Calculated properties

PdCu5Au6 (Cmmm) | DFT-r2SCAN | occupation n_4d per Pd atom: 9.5 | occupied Pd 4d band centre relative to E$_{F}$: -2.51 eV | occupation n_3d per Cu atom: 9.8 | occupied Cu 3d band centre relative to E$_{F}$: -2.45 eV | occupation n_5d per Au atom: 9.7 | occupied Au 5d band centre relative to E$_{F}$: -4.75 eV
Ag$_{4}$InF$_{7}$ (P-1) | DFT-r2SCAN | occupation n_4d per Ag atom: 9.9 | occupied Ag 4d band center relative to the valence band maximum: -1.83 eV | occupation n_5s per In atom: 0.4 | occupied In 5s band center relative to the valence band maximum: -6.83 eV | occupation n_5p per In atom: 0.5 | occupied In 5p band center relative to the valence band maximum: -5.06 eV
WMoTeS3 (P3m1) | r²SCAN+rVV10 | occupation n_5p per Te atom: 4.0 | occupied Te 5p band centre relative to E$_{F}$: -3.76 eV | occupation n_3p per S atom: 4.3 | occupied S 3p band centre relative to E$_{F}$: -4.87 eV
AuBr$_{3}$ (P2$_{1}$/c) | r²SCAN+rVV10 | occupation n_5d per Au atom: 9.2 | occupied Au 5d band center relative to the valence band maximum: -3.85 eV | occupation n_4p per Br atom: 5.2 | occupied Br 4p band center relative to the valence band maximum: -1.90 eV
Pt$_{6}$CuIn (P4/mmm) | DFT-r2SCAN | occupation n_5p per In atom: 2.1 | occupied In 5p band centre relative to E$_{F}$: -4.84 eV
Y$_{3}$IrO$_{7}$ (Cmcm) | DFT-r2SCAN | occupation n_4d per Y atom: 1.1 | occupied Y 4d band center relative to the valence band maximum: -3.37 eV | occupation n_5d per Ir atom: 6.3 | occupied Ir 5d band center relative to the valence band maximum: -4.26 eV | occupation n_2p per O atom: 4.9 | occupied O 2p band center relative to the valence band maximum: -3.09 eV
MgPd$_{2}$In$_{2}$ (P-3m1) | DFT-r2SCAN | occupation n_4d per Pd atom: 9.5 | occupied Pd 4d band centre relative to E$_{F}$: -3.18 eV | occupation n_5s per In atom: 1.2 | occupied In 5s band centre relative to E$_{F}$: -5.87 eV | occupation n_5p per In atom: 2.2 | occupied In 5p band centre relative to E$_{F}$: -2.94 eV
Sc$_{2}$O$_{2}$Se (Fddd) | DFT-r2SCAN | occupation n_3d per Sc atom: 1.3 | occupied Sc 3d band center relative to the valence band maximum: -3.72 eV | occupation n_2p per O atom: 4.9 | occupied O 2p band center relative to the valence band maximum: -4.08 eV | occupation n_4p per Se atom: 4.8 | occupied Se 4p band center relative to the valence band maximum: -1.80 eV
Sc$_{5}$TiRu$_{6}$ (Cmmm) | DFT-r2SCAN | occupation n_3d per Sc atom: 1.8 | occupied Sc 3d band centre relative to E$_{F}$: -1.86 eV | occupation n_3d per Ti atom: 2.7 | occupied Ti 3d band centre relative to E$_{F}$: -1.97 eV | occupation n_4d per Ru atom: 7.5 | occupied Ru 4d band centre relative to E$_{F}$: -1.79 eV
dolomite-type SrSn(BO$_{3}$)$_{2}$ | DFT-r2SCAN | occupation n_5s per Sn atom: 0.6 | occupied Sn 5s band center relative to the valence band maximum: -7.17 eV | occupation n_5p per Sn atom: 0.9 | occupied Sn 5p band center relative to the valence band maximum: -4.65 eV | occupation n_2p per B atom: 1.0 | occupied B 2p band center relative to the valence band maximum: -4.12 eV
Sr2Pt3Sn4Ge (P-4m2) | DFT-r2SCAN | occupation n_4s per Ge atom: 1.6 | occupied Ge 4s band centre relative to E$_{F}$: -8.23 eV | occupation n_4p per Ge atom: 2.8 | occupied Ge 4p band centre relative to E$_{F}$: -3.67 eV
AgFeO$_{3}$ (R-3) | r²SCAN+U | occupation n_4d per Ag atom: 9.3 | occupied Ag 4d band centre relative to E$_{F}$: -3.83 eV | occupation n_3d per Fe atom: 5.6 | occupied Fe 3d band centre relative to E$_{F}$: -6.09 eV | occupation n_2p per O atom: 5.0 | occupied O 2p band centre relative to E$_{F}$: -3.43 eV
CoPdIn$_{2}$ (P4/mmm) | DFT-r2SCAN | occupation n_5p per In atom: 2.2 | occupied In 5p band centre relative to E$_{F}$: -3.97 eV
C$_{28}$H$_{20}$Cl$_{6}$FeN$_{4}$ (P-1) | r²SCAN+rVV10 | occupation n_2p per C atom: 2.6 | occupied C 2p band center relative to the valence band maximum: -5.57 eV | occupation n_3p per Cl atom: 5.1 | occupied Cl 3p band center relative to the valence band maximum: -4.15 eV
Ba(BrO$_{3}$)$_{2}$ (C2/c) | DFT-r2SCAN | occupation n_5p per Ba atom: 6.0 | occupied Ba 5p band center relative to the valence band maximum: -9.70 eV | occupation n_4p per Br atom: 2.4 | occupied Br 4p band center relative to the valence band maximum: -5.58 eV | occupation n_2p per O atom: 4.8 | occupied O 2p band center relative to the valence band maximum: -1.84 eV
CuInAl (P4/nmm) | DFT-r2SCAN | occupation n_3p per Al atom: 2.2 | occupied Al 3p band centre relative to E$_{F}$: -3.46 eV
Sc$_{4}$CoSe (Pnma) | DFT-r2SCAN | occupation n_3d per Sc atom: 1.9 | occupied Sc 3d band centre relative to E$_{F}$: -1.50 eV | occupation n_3d per Co atom: 8.0 | occupied Co 3d band centre relative to E$_{F}$: -1.81 eV | occupation n_4p per Se atom: 4.7 | occupied Se 4p band centre relative to E$_{F}$: -4.93 eV
C$_{10}$H$_{20}$O$_{2}$ (P2$_{1}$) | r²SCAN+rVV10 | occupation n_2p per C atom: 3.0 | occupied C 2p band center relative to the valence band maximum: -3.84 eV | occupation n_1s per H atom: 0.7 | occupied H 1s band center relative to the valence band maximum: -4.35 eV | occupation n_2p per O atom: 4.8 | occupied O 2p band center relative to the valence band maximum: -3.18 eV
δ-ZnCl$_{2}$ | r²SCAN+rVV10 | occupation n_3d per Zn atom: 10 | occupied Zn 3d band center relative to the valence band maximum: -4.97 eV | occupation n_3p per Cl atom: 5.6 | occupied Cl 3p band center relative to the valence band maximum: -1.61 eV
Sc$_{2}$MgAl$_{5}$ (Amm2) | DFT-r2SCAN | occupation n_3d per Sc atom: 2.2 | occupied Sc 3d band centre relative to E$_{F}$: -1.87 eV | occupation n_3p per Al atom: 2.3 | occupied Al 3p band centre relative to E$_{F}$: -3.36 eV
K$_{2}$U$_{2}$NpS$_{6}$ (C2/m) | r²SCAN+rVV10 | occupation n_3p per K atom: 6.0 | occupied K 3p band centre relative to E$_{F}$: -14.77 eV | occupation n_6d per U atom: 2.2 | occupation n_5f per U atom: 3.0 | occupied U 5f band centre relative to E$_{F}$: -0.82 eV | occupation n_6d per Np atom: 1.9
RhIrPt$_{2}$ (R3m) | DFT-r2SCAN | occupation n_4d per Rh atom: 8.1 | occupied Rh 4d band centre relative to E$_{F}$: -3.17 eV | occupation n_5d per Ir atom: 7.8 | occupied Ir 5d band centre relative to E$_{F}$: -3.80 eV | occupation n_5d per Pt atom: 8.9 | occupied Pt 5d band centre relative to E$_{F}$: -3.69 eV
Pa4VO10 (R-3m) | DFT-r2SCAN | occupation n_2p per O atom: 4.6 | occupied O 2p band centre relative to E$_{F}$: -6.03 eV
Co$_{2}$ZnSi (Fm-3m) | DFT-r2SCAN | occupation n_3d per Co atom: 8.1 | occupied Co 3d band centre relative to E$_{F}$: -2.00 eV | occupation n_3d per Zn atom: 9.9 | occupied Zn 3d band centre relative to E$_{F}$: -7.79 eV | occupation n_3p per Si atom: 3.3 | occupied Si 3p band centre relative to E$_{F}$: -5.02 eV